monoclinic HfO2(001) between Ti3AlC(001) electrodes, Al atom (bonded to 7 Ti at 2.80 to 3.05 Å and 1 Hf at 3.36 Å; in the electrode's outer plane) in a stack by LAK ΔSCF on r2SCAN geometries (remark: atoms' shifts narrowly missed their lab check; one small model of the interface; the stack's own moments are left out) → Al 2p core-level binding energy referenced to E_F and calibrated against one experimental peak 72.24 eV
monoclinic HfO2(010) between TiN(001) electrodes with 3.7 more O per nm², added Al atom (bonded to 1 O at 1.84 Å and 5 N at 2.03 to 2.28 Å; in the electrode's outer plane) at Al on Ti's site (in the electrode's outer plane) in a stack by PBEsol ΔSCF on r2SCAN geometries (remark: atoms' shifts narrowly missed their lab check; one small model of the interface; the oxide's binding energies are probably too high) → Al 2p core-level binding energy referenced to E_F and calibrated against one experimental peak 74.45 eV